Simulation summary

We ran r2SCAN meta-GGA on a neutral P interstitial (P_i) in indium gallium phosphide In2Ga3P5 (C2, #5) (30-atom cell, from the pure elements) and found that its E_form is 3.34 eV.